DFT results

GFN1-xTB (tight binding) gives SnSiGe2 in I-42d (-1% uniaxial strain along [001]) an E_strained − E_unstrained of 0.499 meV/atom and a uniaxial stress (tension positive) of -0.629 GPa.

PBE+D3(BJ) gives WSSe in P-6m2 (-2.4% biaxial strain in the (0001) plane) an E_strained − E_unstrained of 19.71 meV/atom and a mean in-plane stress (negative in compression) of -7.145 GPa.

MACE-MPA-0 (machine-learned potential) gives L10 CoPd (ε_biax = -1% in the (001) plane) an E_strained − E_unstrained of 1.909 meV/atom and a mean in-plane stress (negative in compression) of -2.336 GPa.

PET-OMat-S (machine-learned potential) gives HZO (HfZrO4) in Pmmn, #59 (uniaxial [001] strain of +1.6%, laterally clamped) an E_strained − E_unstrained of 2.299 meV/atom and a uniaxial stress (tension positive) of 3.876 GPa.

SevenNet-l3i5 (machine-learned potential) gives TiVSi4 in Amm2, #38 (ε_biax = -1.2% in the (010) plane) an E_strained − E_unstrained of 1.872 meV/atom and a mean in-plane stress (negative in compression) of -1.819 GPa.

PET-MAD-S 1.6 (machine-learned potential) gives AgGaSeS in I212121, #24 (ε_biax = -2% in the (001) plane) an E_strained − E_unstrained of 3.258 meV/atom and a mean in-plane stress (negative in compression) of -1.158 GPa.

DFT-PBE predicts that 3C-silicon carbide (ε_biax = +1% in the (001) plane, all other strains zero) has an E_strained − E_unstrained of 3.216 meV/atom and a mean in-plane stress (negative in compression) of 4.900 GPa.

CHGNet 0.3.0 (machine-learned potential) predicts that Ti3Co3Si2Ge in P-6, #174 (ε_biax = +2% in the (0001) plane, all other strains zero) has an E_strained − E_unstrained of 10.36 meV/atom and a mean in-plane stress (negative in compression) of 5.931 GPa.

DFT-PBE predicts that GaAlAsSb in Pmm2 (+1% uniaxial strain along [100]) has an E_strained − E_unstrained of 0.698 meV/atom and a uniaxial stress (tension positive) of 0.878 GPa.

DFT-PBEsol gives GeSiO4 in C2 (+1.5% biaxial strain in the (001) plane, other dimensions held) an E_strained − E_unstrained of 1.003 meV/atom and a mean in-plane stress (negative in compression) of 0.902 GPa.

DFT-PBEsol predicts that α-cuprous aluminum tetrachloride (-0.5% [001] uniaxial strain) has an E_strained − E_unstrained of 0.019 meV/atom and a uniaxial stress (tension positive) of -0.070 GPa.

DFT (LDA) predicts that RuNiSi2 in P21, #4 (ε_biax = +1.6% in the (100) plane, all other strains zero) has an E_strained − E_unstrained of 9.628 meV/atom and a mean in-plane stress (negative in compression) of 8.057 GPa.